Simulation summary

mBEEF gives Ba3GeSn2O9 in P-3m1 (remark: doubtful: it includes the strain energy of another functional's geometry) a formation enthalpy of -2.41 eV/atom.
r2SCAN+D3(BJ) gives SrHg3Ga in I4mm a formation enthalpy of -0.38 eV/atom.
AM05 gives BaLaNi2Ru2Ge4 in C222 (remark: doubtful: it includes the strain energy of another functional's geometry) a formation enthalpy of -0.51 eV/atom.
DFT (PBEsol) gives Cs2LaLuS4 in P-3m1 a formation enthalpy of -1.87 eV/atom.
r2SCAN+rVV10 predicts that In4SnO8 in C2/m has a formation enthalpy of -1.81 eV/atom.
MACE-MPA-0+D3(BJ) (machine-learned potential) predicts that Mg2Zn3CdSe4Te2 in P1 has a formation enthalpy of -0.73 eV/atom.
hybrid DFT (HSE06) gives Mg2NiGa3 in Pmm2 a formation enthalpy of -0.20 eV/atom.
DFT-LDA predicts that ordered SrCuGe0.5Si0.5 in P4mm has a formation enthalpy of -0.42 eV/atom.
r2SCAN+rVV10 gives MoB3 in C2/m a formation enthalpy of -0.24 eV/atom.
MS0 gives Be3Hg2ZnS6 in P3m1 a formation enthalpy of -0.67 eV/atom.
r2SCAN+rVV10 predicts that TiNb2Co6Ga3 in Immm (remark: doubtful: it includes the strain energy of another functional's geometry) has a formation enthalpy of -0.42 eV/atom.
vdW-DF predicts that Fe2PtPd in P4/mmm (remark: doubtful: it includes the strain energy of another functional's geometry) has a formation enthalpy of -0.15 eV/atom.
hybrid DFT (HSE06) gives NiAgAl2 in Fm-3m a formation enthalpy of -0.29 eV/atom.
hybrid DFT (HSE06) gives RbAgTiF6 in P312 a formation enthalpy of -2.98 eV/atom.
PET-OMat-S (machine-learned potential) predicts that InAl2P2Sb in I-4m2 has a formation enthalpy of -0.30 eV/atom.
DFT (r2SCAN) predicts that perite PbBiO2Cl has a formation enthalpy of -1.44 eV/atom.